Simulation summary

We ran r2SCAN+rVV10 on the reaction O-H* + Mo(PhEt)2 → O-Mo(PhEt)(PhEt·H)* (Mo(PhEt)2 = bis(ethylbenzene)molybdenum) at a full inhibitor layer of acetic acid (bound by AcOH + OH* → C2H3O2* + H2O; 3.4 per nm²), less one molecule per cell, on amorphous SiO₂ with 4.1×10¹⁴ OH/cm² (supercell area of 1.45 nm²) (remark: not checked against measurements; a structure isn't fully relaxed; an unconfirmed saddle; one patch of a glass that a learned potential made; the slab has a lower form) and found that its ETS − EIS, with the adsorbed state as initial state (IS) is 2.07 eV.
We ran RPBE//r2SCAN+rVV10 on the reaction Ge2H6(g) → GeH3* + GeH3* (dissociative adsorption; the two halves go to facing atoms of two dimer rows) at whichever two nearby dimer atoms give the lowest path (bare Ge and bare Ge) on bare Si(001)-2×1 slab with Ge substituted for all Si in the three topmost layers (surface supercell of 2.36 nm²) (remark: r2SCAN+rVV10 missed its lab check on barriers) and found that its surface reaction barrier from the adsorbed reactant, E_act is 0.93 eV, its apparent barrier referenced to separated reactants is 1.07 eV, its reverse activation energy is 1.52 eV and its overall energy barrier (largest rise from any state to a later one) is 1.07 eV.
When the etch step (*Ge)(*Si)SiF2 + HF(g) → (*Si)SiF3 + *GeH (HF breaking the Si-Ge back bond; once the site has reacted with 1 F2; Ge in place of one of the site's Si neighbours) on Si(100)-(2×1):F with one F on each dimer atom (cell area 1.18 nm²) is calculated with r2SCAN+rVV10 (remark: this method missed its lab check on barriers), the forward activation barrier starting from the adsorbed reactant is 1.32 eV, the energy of the TS referenced to the separated reactants is 0.95 eV, the reverse activation energy is 2.13 eV and the overall barrier (largest rise from any state to a later one) is 1.32 eV.